Simulation summary

With r²SCAN, we obtain for TiOsSi (space group Ima2) a density of 10.35 g/cm³, an energy above competing phases of -93 meV/atom, a cohesive energy of 6.66 eV/atom and a states at Fermi level of 0.28 per eV per atom.
Calculations on Hg1 Zr1 (space group P4/mmm, no. 123) with r²SCAN yield a density of 11.35 g/cm³ and a states at Fermi level of 0.548 per eV per atom.
Calculations on Hf4 Se8 Sr1 (space group R-3m, no. 166) with r²SCAN yield a density of 6.57 g/cm³, an energy above competing phases of -7 meV/atom, a cohesive energy of 5.30 eV/atom and a states at Fermi level of 0.33 per eV per atom.
Calculations on Ge1 La1 Se3 (space group P2_1/c, no. 14) with r2SCAN+rVV10 yield a density of 5.60 g/cm³, an energy above competing phases of 1 meV/atom and a cohesive energy of 4.61 eV/atom.
Calculations on Cu24 Mo3 Re1 Se32 Ti4 (space group I-42m, no. 121) with r²SCAN yield a density of 5.57 g/cm³, an energy above competing phases of 7 meV/atom, a cohesive energy of 3.91 eV/atom and a states at Fermi level of 0.11 per eV per atom.
With r²SCAN, we obtain for Fe3 Ga2 Tc4 (space group P-1, no. 2) a density of 9.65 g/cm³, an energy above competing phases of 103 meV/atom, a cohesive energy of 5.03 eV/atom and a states at Fermi level of 0.72 per eV per atom.
Calculations on Nb2 Te3 (space group P2_1/m, no. 11) with r2SCAN+rVV10 yield a density of 7.68 g/cm³, an energy above competing phases of 17 meV/atom, a cohesive energy of 4.75 eV/atom and a states at Fermi level of 0.43 per eV per atom.
Experiment gives HfS2 (hexagonal, P-3m1) a density of 6 g/cm³. Calculations on 1T-HfS2 (space group P-3m1, no. 164) (no spin) with rev-vdW-DF2 yield a density of 6.08 g/cm³.
Calculations on Ga1 Nb6 Pd1 (space group Pm-3, no. 200) with revTPSS yield a density of 8.98 g/cm³ and a states at Fermi level of 1.79 per eV per atom.
Calculations on Ge1 Hf1 O4 (space group I4_1/amd, no. 141) with r²SCAN yield a density of 7.52 g/cm³, an energy above competing phases of 20 meV/atom and a cohesive energy of 6.41 eV/atom.
With r2SCAN+rVV10, we obtain for Ba1 O3 W1 (space group Pm-3m, no. 221) a density of 9.29 g/cm³, a cohesive energy of 6.49 eV/atom and a states at Fermi level of 0.264 per eV per atom.
Calculations on Ba3 Mg4 Y1 (space group P4/mmm, no. 123) with r²SCAN yield a density of 3.30 g/cm³, an energy above competing phases of 42 meV/atom, a cohesive energy of 2.17 eV/atom and a states at Fermi level of 0.70 per eV per atom.
With r2SCAN+rVV10, we obtain for Al1 Cd1 Sb1 Te1 (space group R3m, no. 160) a density of 4.96 g/cm³, an energy above competing phases of 202 meV/atom, a cohesive energy of 2.76 eV/atom and a states at Fermi level of 0.14 per eV per atom.
With r²SCAN, we obtain for Al1 Hf1 Rh2 (space group Fm-3m, no. 225) a density of 11.12 g/cm³, an energy above competing phases of 20 meV/atom, a cohesive energy of 6.28 eV/atom and a states at Fermi level of 0.71 per eV per atom.
In the lab, O2 Si1 (amorphous) shows a density of 2.27 g/cm³ (300 K). In the lab, O2 Si1 (phase not stated) shows a cohesive energy of 1857 kJ/mol, or 6.416 eV per atom (atomisation enthalpy). With r²SCAN, we obtain for O2 Si1 (space group Pm-3m, no. 221) a density of 1.42 g/cm³, an energy above competing phases of 25 meV/atom and a cohesive energy of 6.45 eV/atom.
Calculations on Ca2 O8 Zr3 (space group C2/m, no. 12) with r²SCAN yield a density of 4.30 g/cm³, an energy above competing phases of 59 meV/atom and a cohesive energy of 6.94 eV/atom.
Calculations on Sc2 Sn1 Y1 (space group Cmcm, no. 63) with r²SCAN yield a density of 4.70 g/cm³, an energy above competing phases of 23 meV/atom, a cohesive energy of 4.41 eV/atom and a states at Fermi level of 0.65 per eV per atom.
Calculations on Cu7 In8 S16 Tl1 (space group P1, no. 1) (no spin) with r2SCANh yield a density of 4.91 g/cm³.
Calculations on N1 Nb3 Ti3 (space group Fd-3m, no. 227) with r²SCAN yield a density of 6.67 g/cm³, an energy above competing phases of 273 meV/atom, a cohesive energy of 5.80 eV/atom and a states at Fermi level of 1.05 per eV per atom.
With r2SCAN+rVV10, we obtain for Cs2 Se2 (space group Immm, no. 71) a density of 3.74 g/cm³, an energy above competing phases of 43 meV/atom and a cohesive energy of 2.88 eV/atom.
With r2SCAN+rVV10, we obtain for Cu2 Te2 Y7 (space group Imm2, no. 44) a density of 5.63 g/cm³, an energy above competing phases of -7 meV/atom, a cohesive energy of 4.65 eV/atom and a states at Fermi level of 0.63 per eV per atom.
With r²SCAN, we obtain for Nb6Mo5Os (space group Immm) a density of 10.26 g/cm³, an energy above competing phases of -9 meV/atom, a cohesive energy of 6.44 eV/atom and a states at Fermi level of 0.53 per eV per atom.
Calculations on Lu5 S2 (space group C2/c, no. 15) with r²SCAN yield a density of 9.50 g/cm³, an energy above competing phases of 142 meV/atom, a cohesive energy of 4.98 eV/atom and a states at Fermi level of 0.78 per eV per atom.
With r²SCAN, we obtain for Cr1 Pt8 (space group I4/mmm, no. 139) a density of 19.77 g/cm³, an energy above competing phases of -10 meV/atom, a cohesive energy of 5.61 eV/atom and a states at Fermi level of 1.48 per eV per atom.